DFT (PBE) gives WMo7N8 [Cm] a shortest W–X distance (X in the first shell) of 2.173 angstrom and a d_max from W to its first coordination shell of 2.184 angstrom.

PBE+D3(BJ) gives Mo₂W₂SSe₇ [Cm, no. 8] a shortest W–X distance (X in the first shell) of 2.410 angstrom and a d_max from W to its first coordination shell of 2.541 angstrom.

DFT (PBEsol) predicts that WTi [P2₁/m, no. 11] has a shortest W–X distance (X in the first shell) of 2.679 angstrom and a d_max from W to its first coordination shell of 3.249 angstrom.

PBE+D3(BJ) gives SnW₃Se₅Te₃ [Pm, no. 6] a shortest W–X distance (X in the first shell) of 2.519 angstrom and a d_max from W to its first coordination shell of 2.762 angstrom.

DFT (PBEsol) predicts that WC₃O₈ [C2, no. 5] has a shortest W–X distance (X in the first shell) of 1.957 angstrom and a d_max from W to its first coordination shell of 1.970 angstrom.

PBE+D3(BJ) predicts that Mo₂WNbS₈ [Cm, no. 8] has a shortest W–X distance (X in the first shell) of 2.393 angstrom and a d_max from W to its first coordination shell of 2.408 angstrom.

r2SCAN meta-GGA predicts that W₂NbTaC₄ [P2/m, no. 10] has a shortest W–X distance (X in the first shell) of 2.189 angstrom and a d_max from W to its first coordination shell of 2.201 angstrom.

r2SCAN meta-GGA predicts that W3Ge2Si4 [Cm] has a shortest W–X distance (X in the first shell) of 2.574 angstrom and a d_max from W to its first coordination shell of 2.709 angstrom.

DFT (PBE) gives WHfO₄ [Pc, no. 7] a shortest W–X distance (X in the first shell) of 1.996 angstrom and a d_max from W to its first coordination shell of 2.187 angstrom.

DFT (PBEsol) gives WHfO₅ [Cm, no. 8] a shortest W–X distance (X in the first shell) of 1.782 angstrom and a d_max from W to its first coordination shell of 2.123 angstrom.

PBE+D3(BJ) predicts that ordered WSe₀.₂₅Te₁.₇₅ [Pm, no. 6] has a shortest W–X distance (X in the first shell) of 2.636 angstrom and a d_max from W to its first coordination shell of 2.875 angstrom.

DFT (PBEsol) predicts that TiW₂HfO₈ [Pm, no. 6] has a shortest W–X distance (X in the first shell) of 1.944 angstrom and a d_max from W to its first coordination shell of 2.076 angstrom.

DFT (PBE) predicts that MoW₃Ge₃Si₅ [Cm, no. 8] has a shortest W–X distance (X in the first shell) of 2.605 angstrom and a d_max from W to its first coordination shell of 2.743 angstrom.

DFT (PBE) gives Ga₆WZr [C2/m, no. 12] a shortest W–X distance (X in the first shell) of 2.676 angstrom and a d_max from W to its first coordination shell of 2.942 angstrom.

DFT (PBEsol) gives WMoP2As2 [Cm] a shortest W–X distance (X in the first shell) of 2.465 angstrom and a d_max from W to its first coordination shell of 2.586 angstrom.

r2SCAN meta-GGA predicts that Ta3WSi2 [C2] has a shortest W–X distance (X in the first shell) of 2.562 angstrom and a d_max from W to its first coordination shell of 3.309 angstrom.

DFT (PBE) gives CrWB₈ [C2/m, no. 12] a shortest W–X distance (X in the first shell) of 2.182 angstrom and a d_max from W to its first coordination shell of 2.316 angstrom.

DFT (PBE) gives WSnO₅ [Pm, no. 6] (sheared by +3.6% between the [100] and [010] axes) a shortest W–X distance (X in the first shell) of 1.807 angstrom and a d_max from W to its first coordination shell of 2.074 angstrom.

r2SCAN meta-GGA predicts that ordered NbW₀.₇₅Mo₀.₂₅ [Pm, no. 6] has a shortest W–X distance (X in the first shell) of 2.759 angstrom and a d_max from W to its first coordination shell of 2.819 angstrom.

DFT (PBE) predicts that WO3 [P4/nmm] (-3% biaxial strain in the (110) plane, other dimensions held) (remark: doubtful) has a shortest W–X distance (X in the first shell) of 1.752 angstrom.